Computed values

- Ti2W2C3 (I4/mmm, #139): r2SCAN ρ(300 K) 43.3 μΩ-cm
- ordered Ta1.5Nb1.5Pt (R32, #155): SevenNet-0 (machine-learned potential) elastic constant C44 49.15 GPa, Hill-averaged Poisson ratio 0.412, longitudinal wave velocity of the polycrystalline aggregate 4.191 km s⁻¹, shear sound speed (polycrystalline) 1.618 km s⁻¹, elastic-constant Debye temperature T_D 209.8 K
- InGa2SbAs2 (Cm): PBEsol K_0 58 GPa
- CuAlSTe (Cc, #9), (001) plane strained biaxially by +3%: r2SCAN calculated band gap E_g 1.68 eV
- InGa2S2Se (Cm, #8): r2SCAN+D3(BJ) mass per unit volume 4.436 g/cc, avg. NN distance r_NN 2.399 angstrom, unit-cell edge length a 17.05 angstrom, b-axis length 3.710 angstrom, c-axis length 9.717 angstrom, conventional unit-cell parameter β 104.5 degrees
- BaRu2SiP (I4mm, #107): PBEsol calculated band gap E_g 0.00 eV
- ordered In0.5GaAl0.5NAs (Pm, #6), 2 GPa: r2SCAN+SOC average volume per atom 17.0 Å3/atom
- ordered Mg0.5Zn0.5Te (R3m, #160), (0001) plane strained biaxially by +1.5%: PBEsol calculated minimum direct energy gap 1.162 eV